According to HSE06, Cl on O's site in amorphous Ga-Zn oxide (Ga:Zn = 2:1) (mean over sites) (remark: a learned potential made the glass; not checked against measurements; a lower hop is often missed; one hop doesn't show how mobile it is) has a minimum single-hop activation energy for Cl migration, q = +1 of 1.75 eV. According to HSE06, interstitial hydrogen in amorphous gallium zinc oxide (Ga:Zn = 1:1) (8 sites averaged, local shell Ga1Zn1) (remark: a learned potential made the glass; not checked against measurements; in r2SCAN it would probably ionise first at some sites) has a lowest single-jump barrier, M–H → M′–H, charge -1 of 0.69 eV. At the DD-PBE0 level, Cl on O's site in amorphous InGaZnO4 of low density (5.24 g/cm³) (mean over sites) (remark: a learned potential made the glass; not checked against measurements; only 4 of 8 sites gave a value; a lower hop is often missed; one hop doesn't show how mobile it is; the sites that gave a value needn't be typical) shows a minimum single-hop activation energy for Cl migration, q = +1 of 1.54 eV. At the HSE06 level, interstitial O in amorphous In-Ga-Zn oxide (In:Ga:Zn = 10:1:1) (mean over sites) (remark: a learned potential made the glass; not checked against measurements; it may sooner change its charge at most sites; a lower hop is often missed) shows a lowest single-hop barrier (charge -2, the spare oxide ion moves on) of 0.92 eV and a lowest single-hop barrier (charge 0, the O-O bond passes to another pair of O) of 1.47 eV. At the HSE06 (relaxed in HSE06) level, an interstitial N2 molecule in amorphous In-Ga-Zn oxide (In:Ga:Zn = 1:2:1) (mean over sites beside voids) (remark: a learned potential made the glass; not checked against measurements; a lower hop is often missed; one hop doesn't show how mobile it is) shows a lowest activation barrier ΔE‡ for single-step N₂ migration (charge 0) of 2.14 eV. At the r2SCAN level, an O vacancy in amorphous In-Sn-Zn oxide (In:Sn:Zn = 3:1:2) (mean over sites) (remark: a learned potential made the glass; not checked against measurements) shows a minimum single-hop barrier for vacancy migration, q = +2 of 0.64 eV. According to DD-PBE0, one Cl atom replacing one O atom in amorphous In-Ga oxide (In:Ga atomic ratio 3:1) (site-averaged value) (remark: a learned potential made the glass; not checked against measurements; a lower hop is often missed; one hop doesn't show how mobile it is) has a minimum single-hop activation energy for Cl migration, q = +1 of 1.29 eV. According to DD-PBE0, an O vacancy in amorphous In-Sc oxide (In:Sc = 5:1) (mean over sites) (remark: a learned potential made the glass; not checked against measurements) has a minimum single-hop barrier for vacancy migration, q = +2 of 0.62 eV.